DFT results

## amorphous InGaZnO4 (cooled at 270 K/ps), O atom (bonded to 1 In and 3 Zn; 3.61 Å from the defect) at interstitial H (charge -1; as a hydroxyl; nearest metals In at 2.5 Å, In at 2.5 Å, In at 2.8 Å, Zn at 2.8 Å and In at 3.0 Å)
DFT (r2SCAN) results
remark: not checked against measurements; a learned potential made the glass; metals trap two of the electrons, and in HSE06 such forms are almost never as stable as charge +1; without the cell's charged background, about 0.2 eV higher per unit of positive charge; with the core hole its sign may differ
initial-state ΔBE(O 1s) vs. the O mean in the defect-free film: 0.30 eV
ΔEB(O 1s, initial state) with respect to the same site in the defect-free cell: -0.02 eV

## Ir in Fm-3m, step edge parallel to [011] between (100) terraces, unreconstructed, one layer high, from the vicinal (3 -1 1) surface with terraces 4.1 Å wide
r2SCAN+rVV10 on rescaled PBEsol geometries results
remark: this method missed its lab check
E_step per period along the step: 249 meV
ledge energy per unit length: 91.4 meV/Å

## the reaction TaBr3* → TaBr2* + Br* on N-terminated ε-TaN(10-11)
rev-vdW-DF2 results
remark: this method missed its lab check
energy barrier for the surface reaction from the adsorbed initial state: 0.19 eV

## reaction NH3* + F* → NH2* + HF* on Si-terminated NiSi2(111)
harmonic transition-state theory on rev-vdW-DF2 results
remark: this method missed its lab check on barriers; no saddle was found on the path
log10 of the forward rate constant in site⁻¹ s⁻¹ at 200 °C and unit coverages: 1.5
log10 of the forward rate constant in site⁻¹ s⁻¹ at 300 °C and unit coverages: 3.9
log10 of the forward rate constant in site⁻¹ s⁻¹ at 400 °C and unit coverages: 5.7

## gaseous AlMe2(OAc), name: (acetato)dimethylaluminium
ωB97M-V//ωB97X-D3(BJ) results
proportion of C 2p character in the vertically ionised molecular orbital: 78 %
proportion of Al 3p character in the vertically ionised molecular orbital: 8 %
proportion of H 1s character in the vertically ionised molecular orbital: 6 %
proportion of C 2s character in the vertically ionised molecular orbital: 4 %
rms radius of the hole orbital for vertical ionization: 1.9 Å

## H-covered Ge(111), band of the wag of AsH2 bonded to Ge (one mode per cell) at the reacting site after the step AsH3(g) + H* → AsH2* + H2(g) (at a surface Ge atom), 1.2 nm² cell
DFT-PBEsol results
remark: the product may have lower forms
ν̃_harm: 551 cm⁻¹

## HiPr-amd adsorbed on Ni/Si-terminated NiSi(111), HiPr-amd: N,N'-diisopropylacetamidine
r2SCAN+rVV10//rev-vdW-DF2 results
remark: the same calculation in rev-vdW-DF2 missed its lab check on binding energies
Gibbs free energy change on adsorption (harmonic) at 200 °C and 10 Pa: -1.02 eV
Gibbs free energy change on adsorption (harmonic) at 300 °C and 10 Pa: -0.68 eV
Gibbs free energy change on adsorption (harmonic) at 400 °C and 10 Pa: -0.35 eV

## the gas-phase reaction BMe2(SiMe3) → BMe2 + SiMe3
ωB97M-V//PBE0-D3(BJ) results
remark: not checked against measurements
bond-breaking enthalpy at 298 K: 361.3 kJ mol⁻¹
Gibbs free energy of reaction at 298 K and 1 bar: 311 kJ mol⁻¹
Gibbs free energy of reaction at 500 K and 1 bar: 275 kJ mol⁻¹
Gibbs free energy of reaction at 700 K and 1 bar: 240 kJ mol⁻¹

## clean Cu(111), tetrakis(dimethylamido)hafnium adsorbed on a full inhibitor layer of (dimethylamino)dimethyl(octyl)silane (bound by SiMe2(nOct)(NMe2) → SiC12H28N* + ½ H2; 1.3 per nm²), 1.48 nm² cell
r2SCAN+rVV10 results
remark: not checked against measurements
adsorption energy for molecular (undissociated) adsorption, negative if favourable: -0.75 eV

## gas-phase reaction Hf(CH3)2Cp2 + cyclo[CH2SiH2CH2SiH2] → Hf(CH2SiH2CH2SiH2(cyclo[CHCHCHCHCH]))(CH3)2Cp, second reactant: a molecular model of a carbosilane ring of two Si; surface modeled: a low-k organosilicate
ωB97M-V//ωB97X-D3(BJ) results
remark: not checked against measurements; another of the model's groups binds in the highest saddle, which may lie too low; part of the path wasn't followed, so the barrier may be higher
activation enthalpy ΔH‡ at 298 K for the singlet pathway from isolated reactants: 206.7 kJ mol⁻¹

## N on O's site in amorphous In-Zn oxide (In:Zn = 1:3), at an O site originally bonded to Zn at 1.92 Å, Zn at 2.15 Å, In at 2.17 Å, In at 2.43 Å
DFT (r2SCAN) results
remark: a learned potential made the glass; not checked against measurements, and a related check on crystals missed; the RPA puts such levels lower in energy; one site in one model; includes a lasting rearrangement of the glass
(1-/1+) transition level below the conduction band: 0.59 eV

## α-cristobalite SiO2(101) slab with single (Q3) silanols at a coverage of 4.9 nm⁻², surface O atom (bonded to H and Si, and to Hf of the adsorbate; level with the adsorbate-free surface's top heavy atom) beside the adsorbed product of the step O-Hf(NEtMe)3* + H → O-Hf(NEtMe)2(NMeCHMe)* + H2 (earlier: Hf(NEtMe)4 binds at O-H and loses NEtMe as HNEtMe), coverage 0.61 per nm²
PBEsol ΔSCF on r2SCAN+rVV10 geometries results
remark: its lab check passed, but had no case like this; the product may have lower forms; less sure, as electrons probably drifted into a level that the hole pulls down
O 1s binding energy (referenced to the vacuum level of the adsorbate-free surface, calibrated to one measured line): 538.88 eV
O 1s chemical shift referenced to the substrate's own O 1s line: 0.94 eV

## Al3Nb in I4/mmm, Nb_{Al}, site of multiplicity 4 and symmetry -4m2, D022 structure
PBEsol + dilute-defect thermodynamics results
remark: not checked against measurements
effective formation energy at 300 °C in the stoichiometric crystal: 2.33 eV
effective formation energy at 300 °C with 0.2 at.% excess Al: 4.65 eV
effective formation energy at 300 °C with 0.2 at.% excess Nb: 0.59 eV

## adsorbed layer of CN on Al-terminated RuAl(100), 1.07 nm² cell
RPBE//rev-vdW-DF2 results
remark: not checked against measurements
mean energy of formation per adspecies at a surface density of 0.9 nm⁻², relative to CH4(g), NH3(g) and H2(g): 2.35 eV
mean energy of formation per adspecies at a surface density of 3.7 nm⁻², relative to CH4(g), NH3(g) and H2(g): 2.45 eV
mean energy of formation per adspecies at a surface density of 5.6 nm⁻², relative to CH4(g), NH3(g) and H2(g): 2.59 eV
mean energy of formation per adspecies at a surface density of 7.4 nm⁻², relative to CH4(g), NH3(g) and H2(g): 2.79 eV

## a free-standing (-111) film of 5 cation layers cut from monoclinic (P21/c) Hf0.5Zr0.5O2, Hf and Zr in alternate planes, with 5 H2O taken up on each face per 44 Å² cell
one-shot HSE06 on r2SCAN+rVV10 orbitals and geometries results
remark: this method missed its lab check; some molecules are loosely bound and turn easily; sensitive to the arrangement of H; the k-mesh can miss a band edge
ionisation potential from the bulk valence band maximum at the higher-vacuum-level face: 6.66 eV
ionisation potential from the bulk valence band maximum at the lower-vacuum-level face: 6.58 eV

## P segregant at the O-terminated Rh(111)/SiO2(0001) coincidence interface (SiO2 as α-quartz), one solute atom per 0.81 nm², matched at 13:4 surface cells, rotated by 13.9°, SiO2 strained by -1.5% and -1.5%
DFT-PBEsol results
remark: the same calculation in r2SCAN missed its lab check; an idealized interface, with no sites tried inside the SiO2; a lower, rearranged form isn't counted; the fracture surfaces are metastable; the bare oxygen-rich face may have a lower form
Rice-Wang strengthening energy per solute atom (positive = strengthening, negative = embrittling), solute remaining on the Rh surface: -1.27 eV

## an isolated pair of neutral O and Rh atoms, lowest electronic state found, classical scattering by the repulsive part of the potential, by centre-of-mass energy
scalar-relativistic LDA results
remark: not checked against measurements
MTCS at 100 eV: 2.47 Å²
MTCS at 300 eV: 1.55 Å²
MTCS at 1000 eV: 0.813 Å²
MTCS at 3000 eV: 0.372 Å²

## TiN(001)/a-Al2O3/TiN(001) (+5.2 O/nm²), Al atom (bonded to 1 H at 1.68 Å and 3 O at 1.74 to 1.80 Å; bonded to the added H; 2.8 Å into the amorphous Al2O3 from the electrode's outer plane) at H on O's site (1.8 Å into the amorphous Al2O3 from the electrode's outer plane) in a stack
PBEsol ΔSCF on r2SCAN geometries results
remark: atoms' shifts narrowly missed their lab check; one small model of the interface; the stack has a lower, rebuilt form; the oxide's binding energies are probably too high
Al 2p XPS peak position in binding energy (EF = 0, calibrated to one measured peak): 74.31 eV

## monoclinic (P21/c) HfO2 with Y on 18.8% of the cation sites and compensating vacancies on 4.69% of the O sites, stress-free, one quasi-random Hf26Y6O61 cell
DFT (r2SCAN) results
remark: not checked against measurements
mean electronic dielectric constant: 4.35

## the reaction Rh(acac)* + H* → Rh* + Hacac* on Al/Rh-terminated RhAl(110), Hacac: acetylacetone (enol), acac: acetylacetonate
harmonic transition-state theory on RPBE//rev-vdW-DF2 results
remark: a much lower path may exist; an earlier saddle may be higher
log10 of the forward rate constant in site⁻¹ s⁻¹ at 200 °C and unit coverages: 1.0
log10 of the forward rate constant in site⁻¹ s⁻¹ at 300 °C and unit coverages: 2.9
log10 of the forward rate constant in site⁻¹ s⁻¹ at 400 °C and unit coverages: 4.3
base-10 logarithm of the per-site reverse rate constant in s⁻¹ at 300 °C and unit coverages: 13.1

## 2H-WS2 (P63/mmc) with Nb on 2% of the W sites (3.7×10²⁰ cm⁻³), bulk layered crystal, periodic array of neutral dopants, at the undoped r2SCAN+rVV10 lattice, no spin-orbit coupling
LAK on r2SCAN+rVV10 geometries results
remark: the same calculation in HSE06 missed its lab check
theoretical host band gap change from the same number of free holes alone (jellium countercharge, no dopant atoms): 0.002 eV
hole optical mass in the jellium-doped pure host at equal carrier density: 0.693 m_0
unscreened plasma frequency ħω_p (undoped host, same hole density, compensating jellium): 0.856 eV

## inward diffusion of F at the Rh(111) surface, 1.8 F atoms/nm², from its most stable site on the surface to that 2.15 to 4.3 Å deep
rev-vdW-DF2 + harmonic transition-state theory results
remark: not checked against measurements; the saddle leads to a state with a displaced host atom
decimal logarithm of the rate constant k in reciprocal seconds at 200 °C: -60.9
decimal logarithm of the rate constant k in reciprocal seconds at 300 °C: -48.2
decimal logarithm of the rate constant k in reciprocal seconds at 400 °C: -39.3

## gas-phase dissociative ionization e⁻ + HfF4(thf) → HfF4 + THF⁺ + 2 e⁻, thf: tetrahydrofuran
ωB97M-V//ωB97X-D3(BJ) results
remark: not checked against measurements
0 K thermochemical limit for the reaction: 10.29 eV

## Ga-doped polar orthorhombic Hf0.5Zr0.5O2 (Pca2₁) with Ga on 18.8% of cation sites and charge-compensating vacancies on 4.69% of O sites, stress-free, one quasi-random Hf13Zr13Ga6O61 cell
DFT-PBEsol results
remark: not checked against measurements
a lattice parameter: 5.211 Å
lattice parameter b: 5.008 Å
unit-cell dimension along the c axis: 5.054 Å

## saddle-point configuration for an inward H hop at the Pd(111) surface, 1.7 H atoms/nm², between its most stable site up to 2.15 Å deep and that 2.15 to 4.3 Å deep
rev-vdW-DF2 results
H height above the topmost atoms of the clean surface: -2.17 Å
nearest-neighbor H–Pd distance: 1.69 Å
q_Bader(H): -0.01 e

## Ti(CH3C(CH2)CH3)(CH3)Cl2 adsorbed on Al-terminated γ-TiAl(110)
rev-vdW-DF2 results
remark: some starts fell apart, so it may be short-lived
maximum Ti–Cl bond distance in the adsorbate: 2.50 Å

## α-Al2O3 in R-3c, P_{Al}, net spin 0 μB at charge 0 and 1 μB at charge -1
hybrid DFT (HSE06) results
remark: such values missed their lab check
relaxation energy in charge state 0, from the equilibrium geometry of charge state -1: 2.56 eV
Huang–Rhys factor in charge state 0, starting from the geometry of charge state -1: 45
ħΩ (charge 0, 0/-1 configuration coordinate): 52 meV
ħΩ (charge -1, 0/-1 configuration coordinate): 46 meV
emission FWHM at 0 K for hole capture in charge state -1: 0.65 eV

## near-interfacial regular In-O bond in model 2 of the amorphous SiO2/InGaZnO4 stack, both layers being amorphous, 0.4 Å into the amorphous SiO2 from interface 1, total charge 0, reaction: among the atoms of In-O + H2, a step that breaks H-H and forms In-H and O-H
hybrid DFT (HSE06) results
remark: one path at one site in one model; not checked against measurements
initial-state energy relative to the isolated neutral site and gas-phase H2: 0.19 eV
final-state energy on the reaction path, measured from the unreacted neutral site and isolated H2: 1.44 eV

## aqueous Si–C hydrolysis by H2O in SiC or SiCO modeled as a Si(OH)F2-CH2SiH3 cluster, 3 further explicit waters, in pure water, an alternative to the lowest path found, associative path
PBE0-D3(BJ)/SMD//B3LYP-D4 results
remark: this method missed its lab check
Δ‡G at 25 °C (greatest increase from the reactants or any preceding local minimum): 159.5 kJ mol⁻¹

## reaction Mo((CH3)3CN)2Cl2* + Al(CH3)2* → Mo((CH3)3CN)2Cl* + Al(CH3)2Cl* on Mo(110)
rev-vdW-DF2 results
remark: this method missed its lab check; a lower path, on which other bonds change too, may exist; the barrier may be far too high, as the path may not begin at the reactant's lowest pose; further bonds break past the saddle
reaction barrier referenced to the separately adsorbed reactants: 0.66 eV

## cleavage of the Ga–P bond by aqueous OH⁻ in the Ga(OH)2(H2O)-PH2 cluster model of GaP, 4 further explicit waters, etchant at 1 mol/L, hydrolysis
ωB97M-V/C-PCM//B3LYP-D4 results
remark: this method missed its lab check; includes the metal's uptake of water; the metal may hold too few waters
Gibbs free energy of association of the separated reactants into the reactant complex at 25 °C: -72.5 kJ mol⁻¹
Gibbs energy of the intermediate relative to the separated reactants (with the bond broken and no new group other than water on the metal, 25 °C): 7.1 kJ/mol
Gibbs free energy of the product complex relative to the separated reactants at 25 °C: -73.5 kJ mol⁻¹

## Cu adatom on a free-standing 1H-MoSe2 monolayer containing a single top-layer Se vacancy
RPBE on r2SCAN+rVV10 geometries results
remark: not checked against measurements
ΔE‡ for downward passage through the sheet, relative to the landing site on the upper face: 3.67 eV
bottom-to-top penetration barrier (Eb) from the as-landed adsorbed state: 2.25 eV